Simulation summary

With CCSD(T)//ωB97X-D3(BJ), we obtain for the dissociation of an isolated IrHF₃ molecule into IrF₃ and H⁻ upon capture of a free electron (remark: not checked against measurements) a thermochemical threshold energy at 0 K of 1.77 eV.

Calculations on the gas-phase dissociative electron attachment e⁻ + RuCl2(CO)3 → RuCl(CO)3 + Cl⁻ with r2SCAN-D4//ωB97X-D3(BJ) (remark: not checked against measurements) yield a thermochemical threshold energy at 0 K of -0.40 eV.

Calculations on the gas-phase ion-pair formation e⁻ + ZrCp(NMe2)2 → ZrCp(NMe2)⁺ (rearranged) + NMe2⁻ + e⁻ with r2SCAN-D4//ωB97X-D3(BJ) (remark: not checked against measurements) yield a thermochemical threshold energy at 0 K of 8.42 eV.

With CCSD(T)//ωB97X-D3(BJ), we obtain for the reaction Nb(O)H(g) + e⁻ → NbH⁺(g) + O⁻(g) + e⁻ (remark: not checked against measurements; some of this molecule's thresholds have a large triples correction) a thermochemical threshold energy at 0 K of 13.41 eV.

With B2GP-PLYP-D3(BJ)//ωB97X-D3(BJ), we obtain for the gas-phase electron-impact dissociative ionization Si(CF₃)₂ + e⁻ → Si(CF₃)⁺ (rearranged) + CF₃ + 2e⁻ (remark: not checked against measurements) a thermochemical threshold energy at 0 K of 9.41 eV.

Calculations on the gas-phase dissociative ionization e⁻ + LaCl3(NCMe) → LaCl2(NCMe) + Cl⁺ + 2 e⁻ (NCMe: acetonitrile) with ωB97M-V//ωB97X-D3(BJ) (remark: not checked against measurements) yield a thermochemical threshold energy at 0 K of 18.11 eV.

Calculations on gas-phase BH₂⁺ production via e⁻ + BH₂(NCO) → BH₂⁺ + NCO + 2e⁻ with r2SCAN-D4//ωB97X-D3(BJ) (remark: not checked against measurements) yield a thermochemical threshold energy at 0 K of 14.27 eV.

With ωB97M-V//ωB97X-D3(BJ), we obtain for the gas-phase dissociative ionization e⁻ + Hdmpd → CH3CCHC(CH2)CH3 + CH3⁺ + 2 e⁻ (parent molecule: 2,4-dimethyl-1,3-pentadiene) a thermochemical threshold energy at 0 K of 13.84 eV.

Calculations on the gas-phase dissociative ionization e⁻ + HfF2(NMe2) → HfF2⁺ + NMe2 + 2 e⁻ with B2GP-PLYP-D3(BJ)//ωB97X-D3(BJ) (remark: not checked against measurements) yield a thermochemical threshold energy at 0 K of 11.70 eV.

Calculations on the gas-phase dissociative electron attachment e⁻ + TeCl(OMe) → Te(OMe)⁻ + Cl with r2SCAN-D4//ωB97X-D3(BJ) (remark: not checked against measurements) yield a thermochemical threshold energy at 0 K of 0.95 eV.

With B2GP-PLYP-D3(BJ)//ωB97X-D3(BJ), we obtain for the gas-phase dissociative ionization e⁻ + SiF3(NHMe) → SiF3 + NHMe⁺ (rearranged) + 2 e⁻ (remark: not checked against measurements) a thermochemical threshold energy at 0 K of 10.72 eV.

Calculations on the dissociation of an isolated PbOCl molecule into PbO and Cl⁻ upon capture of a free electron with B2GP-PLYP-D3(BJ)//ωB97X-D3(BJ) (remark: not checked against measurements) yield a thermochemical threshold energy at 0 K of -1.89 eV.

Calculations on the gas-phase dissociative ionization e⁻ + Si(OH)2(OEt) → Si(OH)(OEt) + OH⁺ + 2 e⁻ with ωB97M-V//ωB97X-D3(BJ) (remark: not checked against measurements) yield a thermochemical threshold energy at 0 K of 16.19 eV.

Calculations on the gas-phase dissociative electron attachment e⁻ + MoCpH(CO)3 → MoH(CO)3⁻ + Cp with ωB97M-V//ωB97X-D3(BJ) (remark: not checked against measurements) yield a thermochemical threshold energy at 0 K of 2.26 eV.

Calculations on the gas-phase dissociative electron attachment e⁻ + Ru(allyl)(CO)3 → Ru(CO)3⁻ + allyl with B2GP-PLYP-D3(BJ)//ωB97X-D3(BJ) (remark: not checked against measurements) yield a thermochemical threshold energy at 0 K of 0.68 eV.

Calculations on the gas-phase dissociative electron attachment e⁻ + AlI3 → AlI2 + I⁻ with CCSD(T)//ωB97X-D3(BJ) (remark: not checked against measurements) yield a thermochemical threshold energy at 0 K of 0.37 eV.